Computed values

According to MACE-MPA-0 (machine-learned potential), monoclinic MnRuSi2 [No. 4] has a frequency of the lowest Γ-point optical mode (negative values denote imaginary frequencies) of 157.6 cm-1.
At the DFT (LDA) level, Sr2CoNbO6 [Fm-3m] shows a frequency of the lowest Γ-point optical mode (negative values denote imaginary frequencies) of 60.71 cm-1.